{"formula": "triclinic B1 Cu2 In1 Se2 Te2", "sg": "P1", "xc": "r²SCAN+SOC", "remark": "doubtful: it includes the strain energy of another functional's geometry", "energy of mixing from Cu2InBSe4 and Cu2InBTe4 in the I-4 structure [meV/atom]": 14.88}